Calculated properties

Task: estimate the r2SCAN molecular dynamics result for one impact of a neutral 25 eV Ne atom on a-Si3N4 with F and NH after structural rearrangement (θ = 0°, impact point 0.1 Å from the uppermost Si atom, impact parameter 0.69 Å to an F at +0.6 Å and 0.10 Å to an Si at −0.8 Å relative to the top, Ts = 0 K, depth positive below the highest host atom, negative above) (remark: one trajectory, not a mean; a learned potential made the glass).
Answer: kinetic energy of the projectile (at 0.8 fs) 24.99 eV, kinetic energy of the projectile (at 5 fs) 24.80 eV, kinetic energy of the projectile (at 9.3 fs) 22.09 eV, kinetic energy of the projectile (at 13.2 fs) 11.60 eV, kinetic energy of the projectile (at 15.8 fs) 8.28 eV and kinetic energy of the projectile (at 22.7 fs) 7.72 eV